DFT results

| Compound | Space group | Case | Functional | Remark | Result |
|---|---|---|---|---|---|
| diamond cubic Si | No. 227 | substitutional Bi atom neighboring a H interstitial, charge 0, C3v symmetry, local vibrational mode: the 2nd highest of 2, a bend or wag of H across its bond to Si, 2-fold degenerate | RPBE at r2SCAN's lattice | - | harmonic vibrational frequency (64-site supercell, single k-point) 774 cm⁻¹ |
| α-cristobalite SiO2(101) with 2.4 OSiMe3 and 2.4 OH per nm² | - | band of the antisymmetric Si-O stretch of O bonded to two Si (the higher in wavenumber of 2 such; one mode per cell), 1.6 nm² cell | PBEsol | such values missed their lab check in r2SCAN+rVV10; one of several forms of this termination | harmonic vibrational wavenumber ν̃ 1109 cm⁻¹ |